crystal, system, functional, filled surface states above valence top [eV], empty surface states below conduction bottom [eV], tensile surface stress averaged over directions [N/m]
wadsleyite (magnesium orthosilicate), "(010) facet, terminated by half a plane of Mg, with O beneath", DFT-r2SCAN, 0.80, 1.35, -2.1